When rock-salt SrSe [Fm-3m] is calculated with r2SCAN+rVV10, the ionisation energy of a hydrogen-like donor is 76.8 meV, the donor Bohr radius is 9.4 Å and the static permittivity ε_s in the screened Coulomb potential of a point charge is 10.2.